HSE06 gives a Se_Cl center (6-fold site) in RbCl2 in I4/mmm, #139 (site fraction 1/20) a calculated widest gap near the Fermi level of 1.589 eV, a net spin moment of the cell of 1 μB and a largest spin moment on one atom of 0.521 μB.

r2SCAN+D3(BJ)-ATM predicts that an ultrathin sheet of MoVS3Se in Pm, #6 (1L) has a cleavage energy of 0.36 J/m2.

HSE06 predicts that a neutral Pd_i center in Ca2Pd9Sb4 in P-3m1, #164 (simulation box of 45 atoms) has a density of states within about 0.4 eV of the Fermi level of 0.367 states/eV per atom.

HSEsol predicts that a film with its surfaces parallel to the (010) planes of Mg5Rh6Bi (approximately 13 Å thick, {110} in cubic notation, with zinc replacing the outermost magnesium) has a work function of 4.72 eV.